Calculated properties

tetragonal hafnium monosulfide (HfS) (space group I4_1md), (110) surface, 8.3 Å thick | PBEsol (remark: doubtful) | vacuum work function 2.95 eV
BaY2S3 (space group P-3m1), (10-10) surface, 3.4 Å film | HSE06 | theoretical energy gap 0.00 eV
Nb4Ru (space group C2/m), (100) surface, 12.9 Å film | HSE03+SOC (remark: doubtful: it includes the strain energy of another functional's geometry) | surface formation energy 3.04 J/m^2
tetragonal Mn2AlSi (space group I4/mmm), (100) surface, 3.7 Å thick | AM05 (remark: doubtful: it includes the strain energy of another functional's geometry) | surface formation energy 2.15 J/m^2
rhombohedral YSc2Pd4Zn (space group R-3m) | r²SCAN+SOC | density of states within about 0.4 eV of the Fermi energy 0.591 states/eV per atom
monoclinic MnZrS3 (space group P2_1/m), (100) surface, 13.9 Å thick | HSE03 | maximum atom-resolved spin moment 4.461 μ_B
monoclinic LaCO (space group C2/m), phosphorus substitutional on carbon, 1/8 substitution | LDA (remark: doubtful: the moment doesn't fit the electron count, so bands are partly filled on this k-mesh) | net spin magnetic moment per cell 0.848 μ_B | maximum atom-resolved spin moment 0.326 μ_B
LiNbO3-type lithium metatantalate | SevenNet-l3i5+D3(BJ) (machine-learned potential) | C44 70.38 GPa | isotropic Poisson ratio (VRH) 0.262 | longitudinal sound speed in the polycrystalline material 5.523 km s⁻¹ | shear sound speed (polycrystalline) 3.139 km s⁻¹ | ΘD (elastic) 472.5 K; vs expt.: C44 94 GPa (trigonal, single crystal, constant electric field), Poisson's ratio 0.207 (trigonal, 298 K, Hill average of single-crystal elastic constants), longitudinal speed of sound 6.19 km/s, transverse speed of sound 3.514 km/s (trigonal, 298 K, Hill average of single-crystal elastic constants), Debye temperature 527.6 K (trigonal, 298 K, from elastic constants, Hill average of measured adiabatic single-crystal elastic constants)